Computed values

Crystal; System; Functional; Remark; Transition-state Bader charge of the reacting N atom [e]; Transition-state Bader charge of the reacting H atom [e]; Transition-state Bader charge of the reacting Mo atom [e]; Transition-state Bader charge of the reacting Cl atom [e]
a-Si₃N₄ surface bearing 4.3 NH₂ groups and 4.3 NH groups per nm²; "reaction N-H* + MoO2Cl2 → N-MoO2Cl* + HCl at a full inhibitor layer of methanesulfonic acid (bound by MeSO3H + NH2* → CH3SO3* + NH3; 3.4 per nm²), less one molecule per cell,, 1.16 nm² supercell"; r2SCAN+rVV10; "one patch of a glass that a learned potential made; the slab has a lower form"; -1.68; 0.43; 2.51; -0.48